Simulation summary

[DFT-r2SCAN] LaMg2Ni2 [I4/mmm]: E_form = -0.17 eV per atom
[r2SCAN+U] Na2CuCrF7 [Pnma]: E_form = -2.73 eV per atom